Calculated properties

When intermetallic YSc$_{2}$Ti$_{3}$Pt$_{3}$ (space group Amm2) is calculated with mBEEF (remark: doubtful: it includes the strain energy of another functional's geometry), the energy of mixing ΔE$_{mix}$ (reference states: ScTiPt and YTiPt, both in space group P-62m) is 5.416 meV/atom.